crystal & symmetry & system & theory & result \\
\hline
AgO3Se & P21/m, no. 11 & on the lattice of AgTeO3 & EV93 & m_e* 2.86 m0 \\
L12 TiIr3 & Pm-3m & at 8 GPa & DFT-HSE06 & calculated E_g 0.0 eV \\
MnCo2Fe9 intermetallic & P4/mmm, no. 123 & - & MEAM (force field) & bulk modulus B 185 GPa \\
EuMgAl3 intermetallic & I-4m2, no. 119 & - & DFT-HSE06 & elastic tensor component C13 28.09 GPa; elastic tensor component C33 115.1 GPa; elastic tensor component C44 49.16 GPa; largest on-site spin moment 7.004 μ_B; polycrystalline Poisson's ratio ν (Hill average) 0.185; longitudinal wave speed c_L in a polycrystal 5.330 km s⁻¹ \\
Ni4Cu5Al3 intermetallic & P3m1, no. 156 & - & DFT-r2SCAN & near-Fermi-level density of states (DOS, window half-width ≈ 0.4 eV) 0.454 states/eV per atom \\
Pd2CuIn intermetallic & P4/mmm, no. 123 & - & DFT-PBEsol & near-Fermi-level density of states (DOS, window half-width ≈ 0.2 eV) 0.221 states/eV per atom; mean magnitude of the group velocity on the Fermi surface 6.492 10⁵ m/s; arithmetic mean of the Voigt and Reuss shear moduli 63.65 GPa; Young's modulus E in the Hill approximation 168.9 GPa; elastic tensor component C11 221.5 GPa; elastic tensor component C12 126.4 GPa \\
Cr6AlP & Pm-3 & - & DFT-r2SCAN & near-Fermi-level density of states (DOS, window half-width ≈ 0.2 eV) 0.625 states/eV per atom; arithmetic mean of the Voigt and Reuss shear moduli 156.2 GPa; Young's modulus E in the Hill approximation 388.1 GPa; elastic tensor component C11 491.1 GPa; elastic tensor component C12 130.7 GPa; elastic tensor component C44 142.0 GPa \\
GeSi5 & P2/c, no. 13 & +3% biaxial strain in the (001) plane & DFT-PBEsol & volume 21 Å³ per atom \\